Computed values

Compound	Space group	System	Functional	Remark	Result
WSe2 (tungsten diselenide)	P63/mmc	Li_i diffusion, bulk 2H, 1+ charge state	r2SCAN	-	migration barrier (within the (0 0 1) plane) 0.52 eV
ZnS (zinc sulfide)	-	Sb_i diffusion, zinc-blende, 1- charge state	RPA+ on r2SCAN's orbitals	In r2SCAN a form with the displaced host atom further from the guest, or the host further rearranged, lies up to 0.2 eV below the lowest compact form; this method missed its lab check	migration barrier (in all three dimensions) 0.46 eV